DFT results

monoclinic NbTiSbO₆ (C2), gap: G0W0, wavelength: 589, thickness: 500 by r2SCAN with independent particles and G0W0's gap → polarization-dependent absorption edge shift 0.30 eV, linear absorption coefficient at a wavelength of 589 nm 0.00 per μm, ε_∞ (IPA) 5.29, Abbe number V_d 20.6
hexagonal Re₃BiO₁₂ (P6₃/m) by r2SCAN+rVV10 → net magnetization 0.00 μ_B/atom
cubic CoMgNaH₆ (F4̄3m) by HSE06 hybrid DFT → theoretical minimum direct band gap 3.78 eV
orthorhombic GaTeCl (Pnnm) by r2SCAN+rVV10 → lowest optical phonon frequency ω_opt(Γ) 23 cm⁻¹, top of the phonon spectrum at Γ with the LO–TO correction applied 380 cm⁻¹, minimum eigenvalue of the static dielectric tensor 5.46